amorphous SiO2 with 4.1 OH per nm², carrying the product of O-H* + Mo(cht)(CO)3 → O-Mo(CO)3(cht·H)*, H2 adsorbed, slab cell with a surface area of 1.45 nm² / transition-state theory on optB88-vdW//r²SCAN+rVV10 (remark: not checked against measurements; one patch of a glass that a learned potential made; the slab has a lower form) / Arrhenius E_des for intact molecular desorption at 250 °C: 0.09 eV / log10 of the rate coefficient for molecular desorption in s⁻¹ at 150 °C: 12.2 / log10 of the rate coefficient for molecular desorption in s⁻¹ at 250 °C: 12.5 / log10 of the rate coefficient for molecular desorption in s⁻¹ at 350 °C: 12.6 / log10 of the rate coefficient for molecular desorption in s⁻¹ at 450 °C: 12.7
bare W(110), MoCl5 adsorbed on a full inhibitor layer of iodoethane (bound by EtI → C2H4* + I* + ½ H2; 2.7 per nm²), less one molecule per cell,, 1.48 nm² cell / transition-state theory on rev-vdW-DF2//r²SCAN+rVV10 (remark: not checked against measurements; the inhibitors move aside, over an unknown barrier; the reference layer relaxed to a lower form; with estimated vibrations) / Arrhenius E_des for intact molecular desorption at 400 °C: 5.31 eV / log10 of the rate coefficient for molecular desorption in s⁻¹ at 250 °C: -32.5 / log10 of the rate coefficient for molecular desorption in s⁻¹ at 400 °C: -21.1 / log10 of the rate coefficient for molecular desorption in s⁻¹ at 550 °C: -13.9
amorphous Si3N4 with 4.3×10¹⁴ cm⁻² NH2 and 4.3×10¹⁴ cm⁻² NH, (cyclopentadienyl)tris(dimethylamido)zirconium adsorbed, slab cell with a surface area of 1.16 nm² / transition-state theory on optB88-vdW//r²SCAN+rVV10 (remark: not checked against measurements; one patch of a glass that a learned potential made; the slab has a lower form) / Arrhenius E_des for intact molecular desorption at 250 °C: 1.18 eV / log10 of the rate coefficient for molecular desorption in s⁻¹ at 150 °C: 4.9 / log10 of the rate coefficient for molecular desorption in s⁻¹ at 250 °C: 7.7 / log10 of the rate coefficient for molecular desorption in s⁻¹ at 350 °C: 9.5 / log10 of the rate coefficient for molecular desorption in s⁻¹ at 450 °C: 10.8
amorphous HfO2 with 6.7 OH per nm², MoO2Cl2 adsorbed on a full inhibitor layer of butylphosphonic acid (bound by BuPO3H2 + OH* → PC4H10O3* + H2O; 3.3 per nm²), 1.19 nm² cell / transition-state theory on HSE06-D3(BJ)//r²SCAN+rVV10 (remark: not checked against measurements; one patch of a glass that a learned potential made; the reference layer relaxed to a lower form; with estimated vibrations) / Arrhenius E_des for intact molecular desorption at 400 °C: 0.73 eV / log10 of the rate coefficient for molecular desorption in s⁻¹ at 250 °C: 10.7 / log10 of the rate coefficient for molecular desorption in s⁻¹ at 400 °C: 12.3